InGaZnO4 in the amorphous phase, Ga atom (neighbours O at 1.83, 1.84 and 1.86 Å; H at 1.59 Å; nearest metal Zn at 2.91 Å; 1.59 Å from the defect) at an O vacancy holding one H (charge -1; as H on metal; the missing O was bonded to 1 In, 1 Ga and 1 Zn; nearest metals Ga at 1.8 Å, Zn at 2.1 Å, In at 2.6 Å, Zn at 2.7 Å and Zn at 3.3 Å) / r²SCAN (remark: not checked against measurements; a learned potential made the glass; it may ionize in a larger cell; metals trap two of the electrons, and in HSE06 such forms are almost never as stable as charge +1; includes a lasting rearrangement of the glass; without the cell's charged background, about 0.2 eV higher per unit of positive charge; with the core hole its sign may differ) / initial-state chemical shift of the Ga 1s binding energy from its mean in the defect-free film 0.18 eV / initial-state gallium 1s core-electron binding energy minus that of the same atom without the defect 0.39 eV